compound & symmetry & functional & remark & result \\
\hline
In$_{3}$PAs$_{2}$ & I$\bar{4}$m2, No. 119 & PET-MAD-S 1.6+D3(BJ) (machine-learned potential) & - & arithmetic mean of the Voigt and Reuss shear moduli 25.52 GPa; Young's modulus E in the Hill approximation 67.11 GPa; elastic modulus C$_{11}$ 100.5 GPa; elastic modulus C$_{12}$ 30.57 GPa; elastic modulus C$_{13}$ 50.08 GPa; elastic modulus C$_{33}$ 81.83 GPa \\
ordered Rb$_{0.5}$Na$_{0.5}$MgBi & P4mm, No. 99 & PBEsol & - & arithmetic mean of the Voigt and Reuss shear moduli 9.86 GPa; Young's modulus E in the Hill approximation 24.79 GPa; elastic modulus C$_{11}$ 50.60 GPa; elastic modulus C$_{12}$ 6.12 GPa; elastic modulus C$_{13}$ 10.64 GPa; elastic modulus C$_{33}$ 16.23 GPa \\
PoSe & P4/mmm, No. 123 & PBEsol & doubtful: differences from other cells or methods may come from unequal k-meshes, smearings or other settings & arithmetic mean of the Voigt and Reuss shear moduli 9.89 GPa; Young's modulus E in the Hill approximation 27.99 GPa \\
Hf$_{3}$Ti$_{4}$N$_{7}$ & I4mm, No. 107 & PET-OMat-S (machine-learned potential) & - & arithmetic mean of the Voigt and Reuss shear moduli 148.2 GPa; Young's modulus E in the Hill approximation 372.3 GPa; elastic modulus C$_{11}$ 460.2 GPa; elastic modulus C$_{12}$ 199.8 GPa; elastic modulus C$_{13}$ 120.7 GPa; elastic modulus C$_{33}$ 490.9 GPa \\
Rb$_{2}$PBr$_{5}$ & I4mm, No. 107 & PBEsol & - & arithmetic mean of the Voigt and Reuss shear moduli 6.67 GPa; Young's modulus E in the Hill approximation 16.82 GPa; elastic modulus C$_{11}$ 19.38 GPa; elastic modulus C$_{12}$ 6.33 GPa; elastic modulus C$_{13}$ 8.96 GPa \\
TaMoFe$_{4}$ & P$\bar{3}$m1, No. 164 & PET-OMat-S (machine-learned potential) & - & arithmetic mean of the Voigt and Reuss shear moduli 84.67 GPa; Young's modulus E in the Hill approximation 215.1 GPa; elastic modulus C$_{11}$ 272.4 GPa; elastic modulus C$_{12}$ 88.25 GPa; elastic modulus C$_{13}$ 100.8 GPa; elastic modulus C$_{33}$ 278.8 GPa \\
ZrTiSi & P4/nmm, No. 129 & PET-OMAD-S (machine-learned potential) & - & arithmetic mean of the Voigt and Reuss shear moduli 59.47 GPa; Young's modulus E in the Hill approximation 153.6 GPa; elastic modulus C$_{11}$ 160.2 GPa; elastic modulus C$_{12}$ 117.2 GPa; elastic modulus C$_{13}$ 76.41 GPa; elastic modulus C$_{33}$ 248.5 GPa \\
In$_{4}$Ga$_{3}$Te$_{6}$Se & P$\bar{1}$, No. 2 & MACE-MPA-0 (machine-learned potential) & - & arithmetic mean of the Voigt and Reuss shear moduli 18.15 GPa; Young's modulus E in the Hill approximation 47.04 GPa; Poisson's ratio (Voigt–Reuss–Hill average) 0.296; polycrystalline longitudinal sound velocity 3.138 km/s; transverse acoustic velocity v$_{T}$ in polycrystalline form 1.689 km/s; elastic-constant Debye temperature T$_{D}$ 184.4 K \\
Rb2AuBr4 & P4/mmm & PET-OMAD-S (machine-learned potential) & - & arithmetic mean of the Voigt and Reuss shear moduli 6.96 GPa; Young's modulus E in the Hill approximation 17.30 GPa; elastic modulus C$_{11}$ 21.50 GPa; elastic modulus C$_{12}$ 6.81 GPa; elastic modulus C$_{13}$ 6.35 GPa; elastic modulus C$_{33}$ 19.43 GPa \\
Sc$_{3}$CrS$_{6}$ & R$\bar{3}$, No. 148 & MACE-MPA-0 (machine-learned potential) & - & arithmetic mean of the Voigt and Reuss shear moduli 41.89 GPa; Young's modulus E in the Hill approximation 102.3 GPa; elastic modulus C$_{11}$ 121.3 GPa; elastic modulus C$_{12}$ 37.16 GPa; elastic modulus C$_{13}$ 34.15 GPa; elastic modulus C$_{33}$ 100.8 GPa \\
Rh$_{3}$GeBi$_{2}$ & Cmc2$_{1}$, No. 36 & MACE-MPA-0 (machine-learned potential) & - & arithmetic mean of the Voigt and Reuss shear moduli 37.11 GPa; Young's modulus E in the Hill approximation 99.40 GPa; Poisson's ratio (Voigt–Reuss–Hill average) 0.339; polycrystalline longitudinal sound velocity 3.659 km/s; transverse acoustic velocity v$_{T}$ in polycrystalline form 1.805 km/s; elastic-constant Debye temperature T$_{D}$ 224.4 K \\
Cd5HgTe6 & C2 & Stillinger-Weber (force field) & - & arithmetic mean of the Voigt and Reuss shear moduli 18.93 GPa; Young's modulus E in the Hill approximation 49.46 GPa; Poisson's ratio (Voigt–Reuss–Hill average) 0.306; polycrystalline longitudinal sound velocity 3.299 km/s; transverse acoustic velocity v$_{T}$ in polycrystalline form 1.743 km/s; elastic-constant Debye temperature T$_{D}$ 179.2 K \\
RbAgC2 & P4/mmm & r2SCAN & - & arithmetic mean of the Voigt and Reuss shear moduli 13.70 GPa; Young's modulus E in the Hill approximation 35.58 GPa; elastic modulus C$_{11}$ 26.31 GPa; elastic modulus C$_{12}$ 14.82 GPa; elastic modulus C$_{13}$ 1.43 GPa; elastic modulus C$_{33}$ 267.9 GPa \\
KPbP & P6$_{3}$mc, No. 186 & PBEsol & - & arithmetic mean of the Voigt and Reuss shear moduli 14.90 GPa; Young's modulus E in the Hill approximation 37.19 GPa; elastic modulus C$_{11}$ 53.11 GPa; elastic modulus C$_{12}$ 16.26 GPa \\
Mg$_{2}$AuSn & P4/mmm, No. 123 & PET-OMat-S (machine-learned potential) & - & arithmetic mean of the Voigt and Reuss shear moduli 10.20 GPa; Young's modulus E in the Hill approximation 28.75 GPa; elastic modulus C$_{11}$ 91.12 GPa; elastic modulus C$_{12}$ 32.72 GPa; elastic modulus C$_{13}$ 49.40 GPa; elastic modulus C$_{33}$ 50.55 GPa \\
ScCu$_{2}$Al$_{3}$ & P6/mmm, No. 191 & PET-OMat-S (machine-learned potential) & - & arithmetic mean of the Voigt and Reuss shear moduli 67.01 GPa; Young's modulus E in the Hill approximation 163.7 GPa; elastic modulus C$_{11}$ 170.7 GPa; elastic modulus C$_{12}$ 48.37 GPa; elastic modulus C$_{13}$ 58.23 GPa; elastic modulus C$_{33}$ 217.7 GPa \\
Hf$_{6}$NiSe$_{2}$ & P$\bar{6}$2m, No. 189 & PET-OMat-S (machine-learned potential) & - & arithmetic mean of the Voigt and Reuss shear moduli 62.60 GPa; Young's modulus E in the Hill approximation 159.9 GPa; elastic modulus C$_{11}$ 194.3 GPa; elastic modulus C$_{12}$ 68.73 GPa; elastic modulus C$_{13}$ 92.76 GPa; elastic modulus C$_{33}$ 179.5 GPa \\
ZnGa$_{2}$SiAs$_{4}$ & I$\bar{4}$2m, No. 121 & rVV10 & - & arithmetic mean of the Voigt and Reuss shear moduli 39.81 GPa; Young's modulus E in the Hill approximation 98.27 GPa; elastic modulus C$_{11}$ 99.16 GPa; elastic modulus C$_{12}$ 42.15 GPa; elastic modulus C$_{13}$ 43.77 GPa; elastic modulus C$_{33}$ 97.05 GPa \\
Ni$_{4}$CuRhAl$_{8}$ & Cmmm, No. 65 & PET-OMat-S (machine-learned potential) & - & arithmetic mean of the Voigt and Reuss shear moduli 28.86 GPa; Young's modulus E in the Hill approximation 79.46 GPa; maximum zone-centre vibrational frequency of the computational cell 351.3 cm^-1; ΔH$_{mix}$ relative to Ni$_{2}$CuAl$_{4}$ (I4/mmm) and Ni$_{2}$RhAl$_{4}$ (I4/mmm) 9.762 meV per atom; Poisson's ratio (Voigt–Reuss–Hill average) 0.377; polycrystalline longitudinal sound velocity 5.259 km/s \\
LaFeSn3 & I4mm & PET-OMat-S (machine-learned potential) & - & arithmetic mean of the Voigt and Reuss shear moduli 30.63 GPa; Young's modulus E in the Hill approximation 79.80 GPa; elastic modulus C$_{11}$ 122.0 GPa; elastic modulus C$_{12}$ 31.35 GPa; elastic modulus C$_{13}$ 48.84 GPa; elastic modulus C$_{33}$ 103.7 GPa \\
VW2Pd12 & I4/m & PET-OMat-S (machine-learned potential) & - & arithmetic mean of the Voigt and Reuss shear moduli 72.38 GPa; Young's modulus E in the Hill approximation 192.7 GPa; elastic modulus C$_{11}$ 268.4 GPa; elastic modulus C$_{12}$ 126.5 GPa; elastic modulus C$_{13}$ 168.7 GPa; elastic modulus C$_{33}$ 250.9 GPa \\
ordered Bi$_{2}$Se$_{0.5}$Te$_{2.5}$ & C2/m, No. 12 & PBEsol & - & arithmetic mean of the Voigt and Reuss shear moduli 15.44 GPa; Young's modulus E in the Hill approximation 38.97 GPa; Poisson's ratio (Voigt–Reuss–Hill average) 0.262; polycrystalline longitudinal sound velocity 2.515 km/s; transverse acoustic velocity v$_{T}$ in polycrystalline form 1.428 km/s; elastic-constant Debye temperature T$_{D}$ 145.8 K \\
ordered Al$_{0.125}$In$_{0.625}$Ga$_{0.25}$Te$_{0.25}$Se$_{0.75}$ & Pm, No. 6 & PET-MAD-S 1.6+D3(BJ) (machine-learned potential) & - & arithmetic mean of the Voigt and Reuss shear moduli 16.13 GPa; Young's modulus E in the Hill approximation 40.75 GPa; maximum zone-centre vibrational frequency of the computational cell 373.8 cm^-1; ΔH$_{mix}$ relative to In$_{3}$GaTeSe$_{3}$ (R3m) and Al$_{3}$GaTeSe$_{3}$ (R3m) -2.281 meV per atom; Poisson's ratio (Voigt–Reuss–Hill average) 0.264 \\
Rb$_{3}$CrH$_{6}$ & Fm$\bar{3}$m, No. 225 & SevenNet-0 (machine-learned potential) & - & arithmetic mean of the Voigt and Reuss shear moduli 12.37 GPa; Young's modulus E in the Hill approximation 30.17 GPa; elastic modulus C$_{11}$ 40.56 GPa; elastic modulus C$_{12}$ 6.63 GPa; elastic modulus C$_{44}$ 9.99 GPa; Poisson's ratio (Voigt–Reuss–Hill average) 0.220 \\
ordered Sc$_{0.375}$In$_{0.125}$Al$_{0.5}$N & Pm, No. 6 & MACE-MPA-0 (machine-learned potential) & - & arithmetic mean of the Voigt and Reuss shear moduli 63.07 GPa; Young's modulus E in the Hill approximation 166.2 GPa; Poisson's ratio (Voigt–Reuss–Hill average) 0.318 \\
iron antimonate & Cmmm, No. 65 & r2SCAN & - & arithmetic mean of the Voigt and Reuss shear moduli 99.98 GPa; Young's modulus E in the Hill approximation 257.3 GPa; largest single-site spin moment (m$_{max}$) 4.103 Bohr magnetons; Poisson's ratio (Voigt–Reuss–Hill average) 0.287; polycrystalline longitudinal sound velocity 7.462 km/s; transverse acoustic velocity v$_{T}$ in polycrystalline form 4.079 km/s \\
Co3Al2Si & P4/mmm & MACE-MPA-0 (machine-learned potential) & - & arithmetic mean of the Voigt and Reuss shear moduli 102.7 GPa; Young's modulus E in the Hill approximation 263.9 GPa; elastic modulus C$_{11}$ 307.0 GPa; elastic modulus C$_{12}$ 160.6 GPa; elastic modulus C$_{13}$ 159.2 GPa; elastic modulus C$_{33}$ 268.7 GPa \\
Nb$_{5}$Co & Cmmm, No. 65 & MACE-MPA-0 (machine-learned potential) & - & arithmetic mean of the Voigt and Reuss shear moduli 44.83 GPa; Young's modulus E in the Hill approximation 124.9 GPa; Poisson's ratio (Voigt–Reuss–Hill average) 0.393; polycrystalline longitudinal sound velocity 5.449 km/s; transverse acoustic velocity v$_{T}$ in polycrystalline form 2.288 km/s; elastic-constant Debye temperature T$_{D}$ 300.1 K \\
Ta$_{6}$Mo$_{2}$W$_{3}$Co & Immm, No. 71 & PET-OMat-S (machine-learned potential) & - & arithmetic mean of the Voigt and Reuss shear moduli 81.26 GPa; Young's modulus E in the Hill approximation 217.7 GPa; maximum zone-centre vibrational frequency of the computational cell 225.4 cm^-1; ΔH$_{mix}$ relative to Ta$_{6}$Mo$_{5}$Co (Immm) and Ta$_{6}$W$_{5}$Co (Immm) 6.152 meV per atom; Poisson's ratio (Voigt–Reuss–Hill average) 0.339; polycrystalline longitudinal sound velocity 4.607 km/s \\
Ti$_{6}$C$_{2}$O & P4$_{2}$/mnm, No. 136 & MACE-MPA-0 (machine-learned potential) & - & arithmetic mean of the Voigt and Reuss shear moduli 102.9 GPa; Young's modulus E in the Hill approximation 264.9 GPa; elastic modulus C$_{11}$ 307.1 GPa; elastic modulus C$_{12}$ 182.9 GPa; elastic modulus C$_{13}$ 130.3 GPa; elastic modulus C$_{33}$ 366.9 GPa \\
BaMgAg & P4/nmm, No. 129 & SevenNet-l3i5 (machine-learned potential) & - & arithmetic mean of the Voigt and Reuss shear moduli 8.01 GPa; Young's modulus E in the Hill approximation 21.24 GPa; elastic modulus C$_{11}$ 32.20 GPa; elastic modulus C$_{12}$ 12.45 GPa; elastic modulus C$_{13}$ 16.69 GPa; elastic modulus C$_{33}$ 27.61 GPa \\
Ta$_{5}$Ti$_{3}$C$_{8}$ & R3m, No. 160 & MACE-MPA-0 (machine-learned potential) & - & arithmetic mean of the Voigt and Reuss shear moduli 214.7 GPa; Young's modulus E in the Hill approximation 528.8 GPa; elastic modulus C$_{11}$ 600.5 GPa; elastic modulus C$_{12}$ 176.6 GPa; elastic modulus C$_{13}$ 204.8 GPa; elastic modulus C$_{33}$ 583.5 GPa \\